Calculations on the ordered InBr₀.₅I₀.₅ (010) surface [Amm2] (d_slab = 9.3 Å) with DFT-PBEsol yield a theoretical bandgap energy of 1.3 eV.

Calculations on the point defect I_Se (8-fold site) in Cu₃Se₂ [Cmm2] (on 1 of 12 sublattice sites) with DFT-PBEsol yield a unit-cell edge length a of 5.416 angstrom, a cell parameter along the b axis of 5.482 angstrom, a unit-cell edge length c of 5.625 angstrom, an average of the 8 shortest interatomic distances from the doping site of 2.867 angstrom and a ΔV_atom/V_atom of 2.522 %.

Calculations on ordered CuAl₀.₅Ga₀.₅S₂ [I4̄] with DFT (r2SCAN) yield a maximum phonon frequency at Γ (simulation cell) of 437.1 cm⁻¹ and a ΔH_mix relative to CuAlS₂ (I4̄2d) and CuGaS₂ (I4̄2d) of 1.184 meV per atom.

With DFT (LDA), we obtain for the InB₂P₃ (100) surface [Imm2] (d_slab = 5.1 Å) (remark: doubtful: it includes the strain energy of another functional's geometry) a surface energy per unit area of 1.2 J m⁻².

Calculations on the point defect V_Zr[0] (site 2 of 2) in ordered ZrGe₀.₅Si₀.₅O₄ [I4̄] (24-atom supercell) with PBE0 yield a theoretical largest energy gap near the Fermi level of 2.582 eV, a theoretical energy of the lowest unoccupied state relative to the highest occupied state of 0.000 eV, a total spin moment per cell of 4 Bohr magnetons and a maximum local spin moment of 0.686 Bohr magnetons.

Calculations on the point defect V_N[0] (next to 4 Al, 1 Ga and 1 Sc) in ordered Sc₀.₁₂₅Ga₀.₁₂₅Al₀.₇₅N [C2/m] (48-atom supercell) with revTPSS yield a theoretical largest energy gap near the Fermi level of 1.860 eV and a theoretical energy of the lowest unoccupied state relative to the highest occupied state of 0.033 eV.

With DFT-PBE, we obtain for the magnesium metavanadate (010) surface [C2/m] (d_slab = 3.5 Å) an ionization potential of 7.3 eV.

With DFT-PBEsol, we obtain for the Ca₃CdO₄ (110) surface [P4/mmm] (d_slab = 11.9 Å) an electron affinity (EA) of 2.3 eV.